First-principles data

LAK on r2SCAN geometries run on amorphous InGaZnO4 of low density (5.53 g/cm³), O atom (bonded to 1 In and 2 Ga; 3.97 Å from the defect) at an O vacancy holding two H (charge 0; as two H on metals; the missing O was bonded to 1 In, 1 Ga and 1 Zn; nearest metals Zn at 2.6 Å, In at 2.6 Å, Ga at 2.7 Å, Zn at 2.9 Å and Zn at 3.2 Å) (remark: such values missed their lab check; a learned potential made the glass) finished: ¹⁷O quadrupole coupling constant (C_Q) = 5.16 MHz
r2SCAN run on amorphous indium zinc oxide with an atomic In:Zn ratio of 1:1, O atom (bonded to 3 In and 1 Zn; 3.52 Å from the defect) at an O vacancy (charge +2; the missing O was bonded to 4 In; nearest metals In at 2.1 Å, In at 2.3 Å, In at 2.6 Å, In at 2.7 Å and Zn at 3.0 Å) (remark: such values missed their lab check; a learned potential made the glass; includes a lasting rearrangement of the glass) finished: ¹⁷O quadrupole coupling constant (C_Q) = -2.40 MHz, EFG tensor asymmetry = 0.18